Calculated properties

MgZr₂Pt₂ (P4/mbm, No. 127), v_Pt× defect, supercell size: 30 atoms
functional: HSE06
density of states within about 0.4 eV of the Fermi level: 0.579 states/eV per atom

TiMo3Ga2C2 (P3m1), neutral Ga vacancy (next to 6 Ga and 6 Mo), 32-atom cell
functional: r2SCAN
density of states within about 0.4 eV of the Fermi level: 0.459 states/eV per atom

Ti₆Ir₅ (Cmmm, No. 65), Irᵢ× defect, supercell size: 33 atoms
functional: r2SCAN+SOC
density of states within about 0.4 eV of the Fermi level: 0.775 states/eV per atom

Au₇Ag₂In₂ (C2/m, No. 12), v_Au× defect (11-fold site), supercell size: 33 atoms
functional: TASK
density of states within about 0.4 eV of the Fermi level: 0.276 states/eV per atom

YScPd2 (Fm-3m), neutral Pd-on-Y antisite, 32-atom cell
functional: r2SCAN
density of states within about 0.4 eV of the Fermi level: 0.592 states/eV per atom

MnCo2Ge (Fm-3m)
functional: PBEsol
density of states within about 0.4 eV of the Fermi level: 0.412 states/eV per atom
spin polarisation near the Fermi level: 60.50 %
largest spin moment on one atom: 2.902 μB
measured: ordered moment 3.6 μB (L21, for Mn)

MgScZnIn (F-43m, No. 216), Ag_Mg defect, 1 out of 8
functional: HISS
density of states within about 0.4 eV of the Fermi level: 0.275 states/eV per atom

rock-salt InAs, Au_In defect, 1 out of 27
functional: HSE06
remark: doubtful
density of states within about 0.4 eV of the Fermi level: 0.391 states/eV per atom

Y₃NiIn₂Ga₃ (P31m, No. 157), Zn_Ga defect, 1 out of 9
functional: HSE06
density of states within about 0.4 eV of the Fermi level: 0.277 states/eV per atom

Cu2ZnAlSe4 (I-42m), Pb substituting for Al, 1 in 4
functional: r2SCAN
density of states within about 0.4 eV of the Fermi level: 0.460 states/eV per atom

Hf₃Co (Pm-3n, No. 223)
functional: r2SCAN
density of states within about 0.4 eV of the Fermi level: 1.238 states/eV per atom

Pd₈PtTe₆ (Cm, No. 8), small pair separation
functional: OFR2
density of states within about 0.4 eV of the Fermi level: 0.563 states/eV per atom

CrNiN2 (I-42d)
functional: r2SCAN
remark: doubtful
density of states within about 0.4 eV of the Fermi level: 0.305 states/eV per atom
largest spin moment on one atom: 1.618 μB

Ti₂IrRh₅ (I4/mmm, No. 139)
functional: WC
density of states within about 0.4 eV of the Fermi level: 0.884 states/eV per atom

Sc₂FeAu (P4/mmm, No. 123), Fe_Au× defect, supercell size: 32 atoms
functional: r2SCAN
remark: doubtful: the cells may be in different spin or electronic states, so their differences needn't come from the stated change
density of states within about 0.4 eV of the Fermi level: 0.829 states/eV per atom
spin polarisation near the Fermi level: -34.40 %
net spin moment of the cell: 10.04 μB
largest spin moment on one atom: 2.805 μB

Hf₄Ti₂SiGe₃ (Amm2, No. 38)
functional: HISS
density of states within about 0.4 eV of the Fermi level: 0.522 states/eV per atom
energy of mixing from Hf2TiSi2 and Hf2TiGe2 in the P4/mbm structure: 0.490 meV/atom

Sr₂RuCoSi₂ (P-4m2, No. 115)
functional: PBEsol
density of states within about 0.4 eV of the Fermi level: 0.586 states/eV per atom

In2Al2NAs3 (Amm2)
functional: AM05
density of states within about 0.4 eV of the Fermi level: 0.172 states/eV per atom

SrLaPd₂As₂ (Imm2, No. 44)
functional: optB86b-vdW
density of states within about 0.4 eV of the Fermi level: 0.386 states/eV per atom

Hf4CN (I41md)
functional: HSE06
density of states within about 0.4 eV of the Fermi level: 0.356 states/eV per atom

SrPtZn (P4/nmm, No. 129)
functional: LDA
density of states within about 0.4 eV of the Fermi level: 0.376 states/eV per atom

Ru₂O₅ (C2/c, No. 15), Cl_O defect (site 3 of 3), 1 out of 20
functional: BLYP
density of states within about 0.4 eV of the Fermi level: 0.663 states/eV per atom

NbW₃S₇Se (Cm, No. 8), Sᵢ× defect, supercell size: 24 atoms
functional: HSE06+D3(BJ)
remark: doubtful: the cells may differ in a second way, such as a distortion that only some of them made, so their differences needn't come from the stated change
density of states within about 0.4 eV of the Fermi level: 0.173 states/eV per atom

FeCo₂Pt (P4/mmm, No. 123)
functional: LDA
density of states within about 0.4 eV of the Fermi level: 1.260 states/eV per atom
spin polarisation near the Fermi level: -18.76 %
largest spin moment on one atom: 2.594 μB